Formula, Space group, System, Functional, Remark, Result
Sb2SeS2, C2/m, holes, HSE06 with spin–orbit coupling, -, maximum PF/τ at 300 K with a Seebeck coefficient of at least 100 μV/K in magnitude 6.9 ×10¹⁰ W/(m K² s)
Ag5PS4Cl2, Amm2, holes, r2SCAN with spin–orbit coupling, -, maximum power factor divided by relaxation time at 300 K 15 ×10¹⁰ W/(m K² s); maximum power factor divided by relaxation time at 600 K 30 ×10¹⁰ W/(m K² s); maximum power factor divided by relaxation time at 900 K 40 ×10¹⁰ W/(m K² s)
tetragonal In2S3, I4_1md, electrons as charge carriers, HSE06 with spin–orbit coupling, -, maximum power factor divided by relaxation time at 300 K 2.2 ×10¹⁰ W/(m K² s); maximum power factor divided by relaxation time at 600 K 6.0 ×10¹⁰ W/(m K² s); maximum power factor divided by relaxation time at 900 K 11 ×10¹⁰ W/(m K² s)
AgTeO3, P21/m, holes, r2SCAN with spin–orbit coupling, -, maximum power factor divided by relaxation time at 300 K 12 ×10¹⁰ W/(m K² s); maximum power factor divided by relaxation time at 600 K 15 ×10¹⁰ W/(m K² s); maximum power factor divided by relaxation time at 900 K 14 ×10¹⁰ W/(m K² s)
CaZnTi2O6, C2/c, electrons, HSE06 with spin–orbit coupling, -, maximum power factor divided by relaxation time at 300 K 18 ×10¹⁰ W/(m K² s); maximum power factor divided by relaxation time at 600 K 22 ×10¹⁰ W/(m K² s); maximum power factor divided by relaxation time at 900 K 23 ×10¹⁰ W/(m K² s)
β-CoO2H, -, electrons as charge carriers, r2SCAN+U with spin–orbit coupling, -, maximum power factor divided by relaxation time at 300 K 28 ×10¹⁰ W/(m K² s); maximum power factor divided by relaxation time at 600 K 66 ×10¹⁰ W/(m K² s); maximum power factor divided by relaxation time at 900 K 89 ×10¹⁰ W/(m K² s)
tetragonal AgMg2InSe4, I-42m, holes, r2SCAN with spin–orbit coupling, -, maximum PF/τ at 300 K with a Seebeck coefficient of at least 100 μV/K in magnitude 14 ×10¹⁰ W/(m K² s)
silinaite (NaLiSi2O5·2H2O), -, electrons as charge carriers, HSE06 with spin–orbit coupling, -, maximum power factor divided by relaxation time at 300 K 3.0 ×10¹⁰ W/(m K² s); maximum power factor divided by relaxation time at 600 K 8.3 ×10¹⁰ W/(m K² s); maximum power factor divided by relaxation time at 900 K 15 ×10¹⁰ W/(m K² s)
orthorhombic BaTiO3, C222_1, holes, HSE06 with spin–orbit coupling, -, maximum power factor divided by relaxation time at 300 K 7.9 ×10¹⁰ W/(m K² s); maximum power factor divided by relaxation time at 600 K 20 ×10¹⁰ W/(m K² s); maximum power factor divided by relaxation time at 900 K 27 ×10¹⁰ W/(m K² s)
BeAlB, F-43m, holes, r2SCAN with spin–orbit coupling, "The undoped crystal's own electrons and holes change the coefficient by 10 μV/K or more up to 10²⁰ per cm³ at 300 K, up to 10²⁰ at 600 K and up to 10²⁰ at 900 K, and the second set's often at heavier doping and lower temperature too. Those values hang on the gap, and on giving electrons and holes the same relaxation time. r2SCAN can close a real gap. HSE06 gives these bands a gap of 0.24 eV", maximum power factor divided by relaxation time at 300 K 16 ×10¹⁰ W/(m K² s); maximum power factor divided by relaxation time at 600 K 40 ×10¹⁰ W/(m K² s); maximum power factor divided by relaxation time at 900 K 66 ×10¹⁰ W/(m K² s)
monoclinic LaAs2P, Pm, holes, r2SCAN with spin–orbit coupling, "The undoped crystal's own electrons and holes change the coefficient by 10 μV/K or more up to 10¹⁹ per cm³ at 300 K, up to 10²⁰ at 600 K and up to 10²¹ at 900 K, and the second set's often at heavier doping and lower temperature too. Those values, of which some even have their sign reversed, hang on the overlap, and on giving electrons and holes the same relaxation time. r2SCAN can close a real gap. HSE06 gives these bands no gap", maximum PF/τ at 300 K with a Seebeck coefficient of at least 100 μV/K in magnitude 33 ×10¹⁰ W/(m K² s)
tetragonal ZrOS, P4/nmm, holes, HSE06 with spin–orbit coupling, -, maximum power factor divided by relaxation time at 300 K 6.6 ×10¹⁰ W/(m K² s); maximum power factor divided by relaxation time at 600 K 20 ×10¹⁰ W/(m K² s); maximum power factor divided by relaxation time at 900 K 34 ×10¹⁰ W/(m K² s)
SrZnHf2N4, Cmcm, electrons, HSE06 with spin–orbit coupling, -, maximum power factor divided by relaxation time at 300 K 4.0 ×10¹⁰ W/(m K² s); maximum power factor divided by relaxation time at 600 K 11 ×10¹⁰ W/(m K² s); maximum power factor divided by relaxation time at 900 K 21 ×10¹⁰ W/(m K² s)
ZnSnSbAs, Cc, holes, HSE06 with spin–orbit coupling, -, maximum PF/τ at 300 K with a Seebeck coefficient of at least 100 μV/K in magnitude 3.1 ×10¹⁰ W/(m K² s); maximum PF/τ at 600 K with a Seebeck coefficient of at least 100 μV/K in magnitude 16 ×10¹⁰ W/(m K² s); maximum PF/τ at 900 K with a Seebeck coefficient of at least 100 μV/K in magnitude 35 ×10¹⁰ W/(m K² s)
orthorhombic PtSnTe, Pca2_1, electrons as charge carriers, r2SCAN with spin–orbit coupling, "The undoped crystal's own electrons and holes change the coefficient by 10 μV/K or more up to 10¹⁹ per cm³ at 300 K, up to 10²⁰ at 600 K and up to 10²⁰ at 900 K, and the second set's often at heavier doping and lower temperature too. Those values, of which some even have their sign reversed, hang on the gap, and on giving electrons and holes the same relaxation time. r2SCAN usually makes a gap too narrow. HSE06 gives these bands a gap of 0.17 eV", maximum PF/τ at 300 K with a Seebeck coefficient of at least 100 μV/K in magnitude 3.8 ×10¹⁰ W/(m K² s); maximum PF/τ at 600 K with a Seebeck coefficient of at least 100 μV/K in magnitude 22 ×10¹⁰ W/(m K² s); maximum PF/τ at 900 K with a Seebeck coefficient of at least 100 μV/K in magnitude 51 ×10¹⁰ W/(m K² s)
orthorhombic La4N2S3, Pnnm, electrons as charge carriers, r2SCAN with spin–orbit coupling, -, maximum power factor divided by relaxation time at 300 K 5.3 ×10¹⁰ W/(m K² s); maximum power factor divided by relaxation time at 600 K 15 ×10¹⁰ W/(m K² s); maximum power factor divided by relaxation time at 900 K 23 ×10¹⁰ W/(m K² s)